Calculated properties

Formula, Theory, Remark, Ideal work of separation (W_sep) [J/m^2]
Fddd TiGe2(111) on Pbam PbZrO3(100), r2SCAN+rVV10, this method failed a lab check: work of separation, 0.66